crystal  space group  theory  splitting of the top two valence bands [eV]
Rb2SiOS2  C2/m  r2SCAN+rVV10  0.00